Computed values

* Ga3AlBN5 [R3m]: PET-MAD-S 1.6 (machine-learned potential) Voigt–Reuss–Hill shear modulus 71.04 GPa, Young's modulus E in the Hill approximation 191.5 GPa, elastic constant C11 282.9 GPa, elastic constant C12 222.4 GPa, elastic constant C13 96.28 GPa, elastic constant C33 502.6 GPa
* CsScS2 [P63/mmc], ε = -4.5% along [1-100], all other strain components zero: r²SCAN lowest optical phonon frequency at Γ (imaginary shown as negative) 50.25 1/cm